Simulation summary

Q: What does rVV10 give for C5Cl8F4N2O (space group C2/c, monoclinic)?
A: The average volume per atom is 17.0 Å3/atom.

Q: What does PBEsol give for U2Ni2In (space group P4/mbm, tetragonal)?
A: The average volume per atom is 18.2 Å3/atom.

Q: What does PET-OMat-S (machine-learned potential) give for WPd7 (space group Fm-3m, cubic)?
A: The average volume per atom is 15.2 Å3/atom.

Q: What does PBEsol give for Cd2HgO3 (space group Imm2, orthorhombic)?
A: The average volume per atom is 16.8 Å3/atom.